- Ta<sub>6</sub>CrAlC<sub>4</sub> (space group P-6m2, No. 187), neutral Cr vacancy, 48 atoms per supercell, pure elements as reference: PET-OMat-S (machine-learned potential) formation energy 0.88 eV
- Ca2Ag3AuSi2S8 (space group P2): DFT-r2SCAN mean Au–neighbor distance (2 nearest neighbors) 2.332 Å, mean Ag–neighbor distance (2 nearest neighbors) 2.514 Å
- FeB4 (space group P63/mmc): DFT-r2SCAN computed band gap 0.00 eV [observed: FeB4 (phase not stated): band gap 0 eV (a metal, no gap)]
- HfPt<sub>3</sub>Se<sub>8</sub>, Nb substituting for Pt (site 2 of 2) in a sheet, 1-in-9 replacement: DFT-PBEsol work function Φ 4.81 eV
- Sr<sub>5</sub>As<sub>3</sub>H (space group P6<sub>3</sub>/mcm, No. 193), P substituting for As, 1-in-12 replacement: DD-r²SCANH computed widest gap in the density of states around E<sub>F</sub> 1.518 eV, computed energy gap between occupied and unoccupied states 1.518 eV
- BaMg<sub>3</sub>Ga<sub>2</sub> (space group C2/m, No. 12), (100) slab, 7.7 Å thin film: DFT-PBEsol surface formation energy 0.71 J m-2
- Sr<sub>2</sub>CaPd<sub>3</sub>Sb<sub>4</sub> (space group C222, No. 21), In substituting for Pd (8-fold site), 1-in-9 replacement: HISS DOS near E<sub>F</sub> (about ±0.4 eV) 0.304 states/eV per atom
- Nb<sub>3</sub>Ga<sub>2</sub>C (space group P4<sub>1</sub>32, No. 213), W substituting for Nb, 1-in-12 replacement: r²SCAN+D3(BJ) substitution energy E<sub>sub</sub> 1.22 eV
- YPtSn (space group P-62m, No. 189), (10-10) slab, 12.9 Å thin film: DFT-HSE06 computed band gap 0.00 eV
- Mg<sub>2</sub>Cd<sub>3</sub>S<sub>5</sub> (space group R-3m, No. 166), (11-20) slab, 3.8 Å thin film: r²SCAN+D4 ionization potential (IP) 5.73 eV
- AgCuAl3 (space group I4mm): PET-OMat-S (machine-learned potential) C44 0.43 GPa, Poisson's ratio (Voigt–Reuss–Hill average) 0.445
- V3PN (space group Cmcm), (110) surface, 11.7 Å film: PET-MAD-S 1.6 (machine-learned potential) surface formation energy 2.34 J m-2
- SrHfCu<sub>4</sub>Al<sub>2</sub> (space group P-6m2, No. 187), Zn substituting for Cu (7-fold site), 1-in-16 replacement: DFT-r2SCAN lattice parameter a 4.269 Å, unit-cell parameter c 9.001 Å, average distance from the dopant site to its 7 nearest neighbors 2.746 Å, lattice volume change on a per-atom basis 0.453 %
- Ba2LaFeO6 (space group Fm-3m), K substituting for Ba, 1 in 8: r²SCAN+rVV10 (remark: not the ground state) net spin magnetization integrated over the cell 13 Bohr magnetons, maximum local spin moment 2.513 Bohr magnetons
- CoCu5Al (space group R3m), (11-20) surface, 5.1 Å film: r²SCAN+rVV10 work function Φ 4.39 eV
- MgTi<sub>3</sub>N (space group R-3m, No. 166), Hf substituting for Ti, 1-in-21 replacement: DFT-PBEsol DOS near E<sub>F</sub> (about ±0.4 eV) 0.716 states/eV per atom